{"compound": "Si₄C₃Ge", "space_group": "Amm2", "system": "+1% uniaxial strain along [001]", "method": "r2SCAN", "average volume per atom [Å3/atom]": 13}
{"compound": "Rh₃Cu", "space_group": "Pmmm", "method": "PET-OMat-S (machine-learned potential)", "remark": "without LO-TO splitting", "top zone-centre optical mode [1/cm]": 235}